TaSnS$_{4}$ in P2/m, #10 by PBE+D3(BJ) → density of electronic states g(E) within roughly 0.2 eV on either side of the Fermi level 0.410 states/eV per atom
Ti3Zr2N5 in R-3m by DFT (PBEsol) → density of electronic states g(E) within roughly 0.2 eV on either side of the Fermi level 0.380 states/eV per atom